crystal & system & theory & remark & result \\
\hline
Si2H6 adsorbed on Rh(111) precovered with 11.9 F per nm² & 1.01 nm² cell & rev-vdW-DF2 & an adsorbed state may be short-lived; it may split as it lands & shortest bond from adsorbate Si to surface Rh 2.48 Å; shortest bond from adsorbate H to surface Rh 1.66 Å; longest Si-H bond length within the adsorbate 1.71 Å; Si-Si bond length within the adsorbate 2.39 Å \\
amorphous InGaZnO_x (In/Ga/Zn molar ratio 1/2/1) & H atom (neighbours Zn at 1.80 Å (which has 4 O), In at 1.97 Å (5 O), In at 2.34 Å (5 O); nearest O at 2.27 and 2.35 Å) at an O vacancy holding one H (charge 0; as H on metal; the missing O was bonded to 1 In, 2 Ga and 1 Zn; nearest metals Ga at 1.8 Å, In at 1.9 Å, Zn at 2.6 Å, Ga at 2.6 Å and In at 3.6 Å) & LAK on r2SCAN geometries & not checked against measurements; a learned potential made the glass; this form is never the stable one in HSE06 & isotropic ¹H hyperfine coupling 102 MHz; principal ¹H hyperfine value (smallest in size) 99.0 MHz; principal ¹H hyperfine value (middle in size) 99.0 MHz; principal ¹H hyperfine value (largest in size) 107 MHz \\
the reaction CH3NH2* → CH3NH* + H* on Pt(111) & - & RPBE//rev-vdW-DF2 & not checked against measurements & reaction energy (each species adsorbed separately) 0.74 eV \\
monoclinic ZrO2(-111) hydroxylated to 4.5 bridged OH groups/nm² & N atom (bonded to 2 N, and to Zr of the surface) of intact adsorbed benzotriazole, adsorption density 0.75 nm⁻² & HSE06 ΔSCF on r2SCAN+rVV10 geometries & not checked against measurements; at best metastable, as a reacted form is lower; a bond of the surface opens & core-level N 1s binding-energy shift (relative to N bonded to 2 N in gaseous benzotriazole) -0.55 eV \\